{"compound": "scheelite-type VYO4", "space_group": "I41/a, tetragonal", "expt.": "VYO4 (I41/amd): refractive index = 1.958 (single crystal, at 1064 nm, in the basal plane, 300 K); VYO4 (zircon type, I41/amd): refractive index = 2.2154 (single crystal, at 630 nm, along c)", "method": "r2SCAN shifted to the HSE06 gap", "refractive index at 589 nm (across c)": 2.26, "refractive index at 589 nm (along c)": 2.14}
{"compound": "Rb2Np3O8(TeO3)2", "space_group": "P-1", "method": "r2SCAN shifted to the HSE06 gap", "refractive index at 589 nm (at 3° from c)": 1.85, "refractive index at 589 nm (at 40° from b)": 1.92, "refractive index at 589 nm (at 24° from a)": 1.97}
{"compound": "UCmO4", "space_group": "R-3m, rhombohedral", "method": "r2SCAN+U shifted to the HSE06 gap", "refractive index at 589 nm (across c)": 2.33, "refractive index at 589 nm (along c)": 2.42}
{"compound": "CuF3", "space_group": "C2/m, monoclinic", "method": "r2SCAN+rVV10 shifted to the HSE06 gap", "refractive index at 589 nm (perpendicular to the ab plane)": 1.74, "refractive index at 589 nm (along a)": 1.88, "refractive index at 589 nm (along b)": 1.88}